Simulation summary

hydroxylated β-Ga2O3(010), with 5.8 terminal OH and 5.8 bridging OH per nm², surface Ga atom (bonded to 4 O, and to F of the adsorbate; 1.8 Å below the adsorbate-free surface's top heavy atom) beside intact adsorbed MoF6, coverage 0.73 per nm² by r2SCAN ΔSCF on r2SCAN+rVV10 geometries (remark: its lab check passed, but had no case like this; at best metastable, as a reacted form is lower; a bond of the surface opens) → core-level Ga 2p3/2 binding-energy shift (relative to the substrate's own line) 0.48 eV, initial-state part of the Ga 2p3/2 shift (relative to the substrate's own line) 0.30 eV, final-state (screening) part of the Ga 2p3/2 shift (relative to the substrate's own line) 0.18 eV
NH<sub>3</sub>-assisted hydrolysis of the Si–N bond in the silicon nitride cluster model Si(NHSiH<sub>3</sub>)F<sub>2</sub>-NHSiH<sub>3</sub> in aqueous solution, 3 further explicit waters, etchant at 1 mol/L, associative path by LC-ωPBE-D3(BJ)/SMD//B3LYP-D4 (remark: this method missed its lab check) → Gibbs energy of the reactant complex relative to the separated reactants (25 °C) 28.4 kJ/mol, Gibbs energy of the first transition state relative to the separated reactants (Si-O forms and H transfer, 25 °C) 41.8 kJ/mol, Gibbs energy of the first intermediate relative to the separated reactants (adduct, 25 °C) -19.5 kJ/mol, Gibbs energy of the second transition state relative to the separated reactants (H transfer, 25 °C) 3.9 kJ/mol, Gibbs energy of the second intermediate relative to the separated reactants (adduct, 25 °C) -2.0 kJ/mol, Gibbs energy of the third intermediate relative to the separated reactants (adduct, 25 °C) 14.4 kJ/mol